First-principles data

[a mean-field microkinetic model on rev-vdW-DF2 (worse than guessing on published processes)] Ru growth on Ru(0001) by thermal ALD with EBBDRu followed by NH3, doses: 10 Pa for 2 s then 100 Pa for 10 s, with 5 s purges, PhEt: ethylbenzene (remark: this model missed its lab check; the precursor already loosens a ligand as it lands; the model has no sink for the precursor's carbon, so any that stays limits growth; self-limited growth, with solid C favoured): net growth per cycle of ruthenium at a deposition temperature of 400 °C = 1.2 atoms/nm²
[r2SCAN+rVV10] amorphous Si2N2O with 1.7 NH2, 3.4 OH and 3.4 NH per nm², reaction O-H* + Si3H8 → O-SiH(SiH3)2* + H2, 1.18 nm² cell (remark: this method missed its lab check on barriers; its edge-sharing tetrahedra may be unusually reactive; one patch of a glass that a learned potential made; the slab has a lower form): activation barrier from the adsorbed state = 1.47 eV, transition-state level, with the zero of energy at the separated reactants = 0.89 eV
[transition-state theory with Eckart tunneling on PBE0-D3(BJ)//ωB97X-D3(BJ)] gas-phase reaction CH3CH2OH + cyclo[OSiH2OSiH2OSiH2OSiH2] → CH3CH2OSiH2OSiH2OSiH2OSiH2OH, second reactant: a molecular model of a siloxane ring of four Si; surface modeled: silica (remark: not checked against measurements): log₁₀ of the rate coefficient in cm³ molecule⁻¹ s⁻¹ at 100 °C in the high-pressure limit = -27.1, log₁₀ of the rate coefficient in cm³ molecule⁻¹ s⁻¹ at 200 °C in the high-pressure limit = -24.6, log₁₀ of the rate coefficient in cm³ molecule⁻¹ s⁻¹ at 300 °C in the high-pressure limit = -22.9, log₁₀ of the rate coefficient in cm³ molecule⁻¹ s⁻¹ at 400 °C in the high-pressure limit = -21.7
[rev-vdW-DF2] surface reaction CHCHCO(ads) + O(ads) → CCHCO(ads) + OH(ads) on Ni(111) (remark: not checked against measurements): surface reaction energy ΔE, each adsorbate in its own cell = 0.28 eV
[r2SCAN ΔSCF on r2SCAN+rVV10 geometries] dried amorphous SiO2, with strained, exposed Si and 1.4 free OH per nm², C atom (in C2H5O; bonded to 3 H and C) of reacted Si(OEt)4 (split into C6H15O3Si (on O) and C2H5O (on Si)), coverage 0.69 per nm² (remark: its lab check passed, but had no case like this; one small patch, and a learned potential made the glass; the surface is metastable, as it has a lower form; other products may be lower): C 1s XPS binding energy referred to the vacuum level of the surface before adsorption and calibrated to a single measured peak = 290.61 eV
[DFT-HSE06] tetragonal (P42/nmc) phase of Hf0.5Zr0.5O2 with cation-site V on 12.5% of cation sites and anion-site N on 6.25% of anion sites, 0 GPa, Hf14Zr14V4O60N4 quasirandom supercell, single configuration (remark: not checked against measurements; the tetragonal cell is distorted, and is tetragonal only on average): computed VBM–CBM gap (counting any defect levels) = 3.82 eV
[r2SCAN with semicore states] non-crystalline In–Ga–Zn oxide with [In]:[Ga]:[Zn] = 2:1:1, Zn atom (bonded to 4 O at 1.89 to 2.05 Å), quenched sample no. 3, free of defects (remark: such values missed their lab check; a learned potential made the glass): ⁶⁷Zn quadrupole coupling constant (C_Q) = -11.7 MHz
[DFT-PBEsol] β-Si3N4(0001) with NH2 and NH coverages of 6.0 and 6.0 nm⁻², band of the symmetric N-H stretch of weakly hydrogen-bonded NH2 bonded to Si (one mode per cell) at the reacting site after the step N-H* + SiMe2(NMe2)2 → N-SiMe(NMe2)2* + CH4, A_cell = 1.5 nm² (remark: not checked against measurements; the product may have lower forms): IR intensity per cell from the dynamic dipole normal to the surface = 19 km/mol